First-principles data

According to PET-MAD, harmonic, on a structure that the potential relaxed and DFT didn't, Al₃BiTe₆ (P-31c) has a lowest Γ-point optical phonon frequency from a machine-learned potential (negative if imaginary) of 16 1/cm, a ML-potential frequency of the top Gamma-point phonon excluding the LO shift of 356 1/cm, a minimum phonon frequency over cell-doubling q-points with a machine-learned interatomic potential (negative values denote imaginary frequencies) of 6 1/cm, an imaginary soft-mode frequency from an ML potential (most negative value, 0 if none) of 0 1/cm, an upper limit of the phonon spectrum predicted by an ML potential of 365 1/cm and a MLIP-predicted mean phonon wavenumber of 147 1/cm.
At the DFT-r2SCAN level, NaTaWN4 (P-1) shows an average volume per atom of 13.0 A^3/atom.
At the DFT-r2SCAN level, Zn₂CoSi (P2₁) shows a ρ of 7.16 g/cc, an energy relative to the most stable decomposition products of 52 meV per atom, an E_coh per atom of 3.27 eV atom⁻¹ and an electronic DOS g(EF) of 0.24 per eV per atom.
According to DFT-r2SCAN, Sc₃B₄C (C2/m) has a heat of formation of -0.80 eV atom⁻¹.
At the r²SCAN+U level, MoBaO₃ (P4/mmm) shows a largest local moment of 1.04 μ_B, a saturation magnetization of 0.00 T and an energetic preference for ferromagnetism over the lowest-lying alternative ordering of -134 meV per magnetic atom.
At the r²SCAN+U level, BaMgVF6 (P2/m) shows a largest local moment of 2.22 μ_B, a saturation magnetization of 0.00 T and an energetic preference for ferromagnetism over the lowest-lying alternative ordering of -18 meV per magnetic atom.
According to DFT-r2SCAN, PdB (P-1) has a heat of formation of -0.10 eV atom⁻¹.
According to r²SCAN+U+rVV10, VSnMnO₆ (Pbcn) has an average volume per atom of 10.6 A^3/atom.
At the r²SCAN+DMFT at 600 K with a fixed double counting level, Al₇Co₂Fe₅ (C2/m) (double counting: fixed, bands: r2scan, kelvin: 600) shows a smaller of the magnetic-ion shares of the valence and conduction band edge states in DMFT, taken as 0 when no gap exists or a wide band sets it of 0.00 %.
According to r²SCAN+rVV10, BiCo₂Hf (P3) has a ρ of 12.11 g/cc, an energy relative to the most stable decomposition products of 98 meV per atom, an E_coh per atom of 4.96 eV atom⁻¹ and an electronic DOS g(EF) of 0.31 per eV per atom.
According to r²SCAN+U, CrV3O7 (P-1) has an average volume per atom of 10.1 A^3/atom.
According to r²SCAN+rVV10, GeSbBr₈ (C2) (spin polarisation off) has a ρ of 4.23 g/cc and an E_coh per atom of 2.42 eV atom⁻¹.